When tetragonal PbS$_{2}$ (lead(IV) sulfide) (space group P4/nmm, tetragonal) is calculated with PBEsol+SOC, the density of states within about 0.2 eV of the Fermi level is 0.611 states/eV per atom.